Task: estimate the revTPSS result for B20 cobalt monosilicide (No. 198).
Answer: ρ$_{calc}$ 6.89 g/cc and electronic DOS g(E$_{F}$) 0.15 per eV per atom
Experimentally, it has a density of 6.5 g/cm³ (B20).